{"formula": "amorphous InGaZnO4 with a low mass density of 4.75 g cm⁻³", "case": "O atom (bonded to 1 In and 2 Ga; 2.97 Å from the defect) at an O vacancy holding one H (charge +1; as H on metal; the missing O was bonded to 1 In, 1 Ga and 2 Zn; nearest metals Zn at 1.7 Å, Zn at 1.9 Å, Ga at 2.2 Å, In at 2.5 Å and Zn at 3.1 Å)", "xc": "LAK on r2SCAN geometries", "remark": "such values missed their lab check; a learned potential made the glass", "oxygen-17 quadrupolar coupling C_Q [MHz]": 5.92}
{"formula": "dissociation step *CCC(C)O → *CCO + *C2 on the (110) facet of Mo", "xc": "r2SCAN+rVV10//rev-vdW-DF2", "remark": "the same calculation in rev-vdW-DF2 missed its lab check", "activation energy (E_a) relative to the adsorbed reactant state [eV]": 0.59}
{"formula": "charge-compensated Pb-doped tetragonal HfO2 (P42/nmc) with Pb on 3.12% of cation sites and vacancies on 1.56% of O sites", "case": "zero external stress, random alloy modelled by one Hf31PbO63 SQS", "xc": "r2SCAN+rVV10", "remark": "not checked against measurements; the tetragonal cell is distorted, and is tetragonal only on average", "pseudocubic lattice parameter, shortest axis [Å]": 5.077, "intermediate edge length of the pseudocubic cell [Å]": 5.089, "longest pseudocubic lattice parameter [Å]": 5.150}
{"formula": "CH2-bridged OSG (SiCOH) with CH2 at 25% of the bridging sites (modeled as Si32C16O48H32)", "case": "one H2O molecule, site: one cell's bottleneck, ring: 9 Si, 3 C, 6 O, center to nearest atom of undisturbed glass: 0.74 Å, shortest contact: H–H 1.85 Å", "xc": "transition-state theory on r2SCAN+rVV10", "remark": "not checked against measurements; the glass is a bond-switching model; may hold only below about 10^4 Pa; uncertain by an order of magnitude or more; a real film may be far more permeable", "cell-specific log10 permeability (mol/(m s Pa), dilute gas, T = 25 °C)": -22.8}
{"formula": "PtLaSi2", "sg": "Cmcm", "case": "r²SCAN geometry, c < a < b setting", "xc": "PBEsol + Boltzmann transport with a constant mean free path", "remark": "the same calculation in r2SCAN missed its lab check; so anisotropic that a polycrystal's value can lie far from the mean", "apparent carrier concentration from the magnitude of the mean Hall coefficient at 295 K [×10²² cm⁻³]": 1.62, "carrier Hall mobility normalised to a mean free path of 1 nm at 295 K [cm²/(V s)]": 2.29}
{"formula": "clean (001) surface of silicon with 2×1 periodicity", "case": "reaction SiHCl3(g) → SiCl3* + H* (dissociative adsorption; SiCl3 goes to the Ge atom and H to the Si atom) at neighbouring atoms of two dimers in one row (bare Si and bare Ge), periodic surface cell, 2.36 nm²", "xc": "transition-state theory on rev-vdW-DF2//r2SCAN+rVV10", "remark": "r2SCAN+rVV10 missed its lab check on barriers; the path was followed in a higher electronic state", "log k (base 10, s⁻¹) referenced to the adsorbed state, T = 800 °C": 10.2, "log k (base 10, s⁻¹) referenced to the adsorbed state, T = 1000 °C": 10.4}
{"formula": "an O vacancy holding one H in amorphous In-Ga oxide (In:Ga = 3:1)", "xc": "DD-PBE0", "remark": "a learned potential made the glass; not checked against measurements; leaves out sites that trap nothing; some of its traps are shallow in r2SCAN, and may ionise in a larger cell", "standard deviation of the ε(+1/-1) transition level across defect sites [eV]": 0.34, "site-to-site variation (standard deviation) of the +1/-1 level, after any energetically favorable hop at each charge [eV]": 0.37}
{"formula": "solid NiCl2", "sg": "R-3m", "case": "etch reaction NiCl2(s) + NMe3(g) → NiCl2(NMe3)(g)", "xc": "ωB97M-V//r2SCAN+rVV10", "remark": "only r2SCAN+rVV10 has a lab check's verdict", "ΔE_rxn per atom removed (overall reaction) [eV]": 1.17}
{"formula": "the gas-phase dissociative electron attachment e⁻ + Mo(O)Me → MoO + CH3⁻", "xc": "r2SCAN-D4//ωB97X-D3(BJ)", "remark": "not checked against measurements", "reaction threshold energy from thermochemistry at 0 K [eV]": 2.83}
{"formula": "adsorbate-free Pt (111) facet", "case": "surface Pt atom (bonded to 9 Pt, and to Si of the adsorbate; 0.2 Å above the adsorbate-free surface's top heavy atom) beside reacted SiMe3Cl (split into C3H9Si (on Pt) and Cl (on Pt)), 0.94 nm⁻² coverage", "xc": "r2SCAN+rVV10", "remark": "other products may be lower", "length of the shortest platinum–platinum bond [Å]": 2.70, "longest Pt–Pt bond length [Å]": 2.94, "platinum–silicon bond distance to the adsorbate [Å]": 2.35}
{"formula": "V_O+2H complex in a-InGaO (In:Ga = 2:1)", "case": "mean across sites", "xc": "HSE06 hybrid DFT", "remark": "a learned potential made the glass; not checked against measurements; in r2SCAN it would probably ionise first at most sites", "smallest activation energy for an elementary H jump between metal cations, charge state 0 [eV]": 0.92}
{"formula": "(Sc, Ta)-codoped t-Hf0.5Zr0.5O2 (P42/nmc) with dopants on 6.25% and 6.25% of cation sites, respectively", "case": "zero external stress, random alloy modelled by one Hf14Zr14Sc2Ta2O64 SQS", "xc": "HSE06 hybrid DFT", "remark": "not checked against measurements", "computed E_gap (counting any defect levels) [eV]": 5.60}